1. amorphous oxide of In and Zn in the atomic ratio 1:5, Zn atom (bonded to 4 O; 2.76 Å from the defect) at an O vacancy with one H 3.5 Å away (charge -1; as H on metal; the missing O was bonded to 1 In and 3 Zn; the metals nearest to the vacant site are In at 1.6 Å, Zn at 1.9 Å, Zn at 2.6 Å, Zn at 2.6 Å and Zn at 3.0 Å): r2SCAN meta-GGA (remark: not checked against measurements; a learned potential made the glass; metals trap two of the electrons, and in HSE06 such forms are almost never as stable as charge +1; includes a lasting rearrangement of the glass; without the cell's charged background, about 0.2 eV higher per unit of positive charge; with the core hole its sign may differ) ΔEB(Zn 1s, initial state) with respect to the pristine-film Zn average 0.05 eV, initial-state Zn 1s core-level binding energy shift relative to the same atom in the defect-free structure -0.07 eV